DFT results

1. initially bare Ni(111), after adsorbing 19.2 Cl per nm², 0.62 nm² cell: r2SCAN+rVV10 (remark: a lower structure may exist; a rebuilt layer, which a real surface needn't reach) number of broken back bonds per cell 40
2. initially bare InP(110), after adsorbing 1.4 H per nm², 1.47 nm² cell: r2SCAN+rVV10 number of broken back bonds per cell 0.0
3. hydroxyl-terminated monoclinic-phase ZrO2(-111) carrying 4.5 bridging OH groups per nm², after 3.0 OH groups per nm² were each replaced by one F, surface unit cell of 1.33 nm²: r2SCAN+rVV10 number of broken back bonds per cell 0.0
4. initially unmodified, bare monoclinic HfO2(-111) in which 1.5 O per square nanometre have each given way to 2 F, surface unit cell of 1.31 nm²: r2SCAN+rVV10 number of broken back bonds per cell 0.0
5. initially clean bixbyite Y2O3(111) after adsorption of 1.5 HCl/nm², surface unit cell of 1.94 nm²: r2SCAN+rVV10 number of broken back bonds per cell 0.0
6. 4H-SiC(0001), with one H on each top Si atom, after adsorbing 2.0 H per nm², surface unit cell of 0.98 nm²: r2SCAN+rVV10 (remark: a rebuilt layer, which a real surface needn't reach; on the hexagonally stacked one of this polytype's two terraces) number of broken back bonds per cell 1
7. fluorinated wurtzite ZnO(0001), with 5.6 bridging F per nm², after replacing 1.8 O per nm² by 2 F each, 1.08 nm² cell: r2SCAN+rVV10 (remark: a rebuilt layer, which a real surface needn't reach; the polar slab has an unscreened field) number of broken back bonds per cell 2
8. initially bare AlN(10-10), after adsorbing 6.5 HCl per nm², 0.93 nm² cell: r2SCAN+rVV10 number of broken back bonds per cell 0.0
9. H/β-Ga2O3(010) (reconstructed, no other adsorbates, H coverage 2.9 nm⁻²), surface unit cell of 1.37 nm²: r2SCAN+rVV10 (remark: a rebuilt layer, which a real surface needn't reach) number of broken back bonds per cell 16
10. initially bare α-Al2O3(0001), after adsorbing 10.2 HCl per nm², 1.37 nm² cell: r2SCAN+rVV10 (remark: a rebuilt layer, which a real surface needn't reach) number of broken back bonds per cell 10
11. F-exchanged Si(110):H (one H per top Si atom) with 4.8 H per nm² converted to F, surface unit cell of 1.25 nm²: r2SCAN+rVV10 number of broken back bonds per cell 0.0
12. hydroxylated bixbyite In2O3(111), with 3.4 bridging OH per nm², after adsorbing 3.4 HF per nm², 1.78 nm² cell: r2SCAN+rVV10 (remark: a rebuilt layer, which a real surface needn't reach) number of broken back bonds per cell 3
13. OH/H2O-terminated GaN(0001) (3:1, one ligand on every top Ga) after HF adsorption at 7.6 nm⁻², surface unit cell of 1.05 nm²: r2SCAN+rVV10 (remark: a rebuilt layer, which a real surface needn't reach; the polar slab has an unscreened field; the starting surface has a lower form) number of broken back bonds per cell 3
14. β-Si3N4(0001) with 6.0 OH and 6.0 NH per nm², after Cl-for-OH exchange at 0.7 per nm², surface unit cell of 1.50 nm²: r2SCAN+rVV10 (remark: the starting surface has a lower form) number of broken back bonds per cell 0.0
15. O-covered W(110) at a coverage of 3.5 O atoms/nm², starting from the clean surface, surface unit cell of 0.85 nm²: r2SCAN+rVV10 number of broken back bonds per cell 0.0
16. H-covered Al(111) at a coverage of 4.8 H atoms/nm², starting from the clean surface, surface unit cell of 0.83 nm²: r2SCAN+rVV10 (remark: a rebuilt layer, which a real surface needn't reach) number of broken back bonds per cell 8